First-principles data

| Compound | Space group | Case | Method | Average distance from each atom to its closest neighbor [Å] | Vertical distance between the film's topmost and bottommost nuclei [Å] | Smallest interatomic separation [Å] |
|---|---|---|---|---|---|---|
| tetragonal Cu4 Rh1 Zn5(110) | P4/mmm, tetragonal | 4.2 Å thick film | r²SCAN | 2.540 | 2.463 | 2.528 |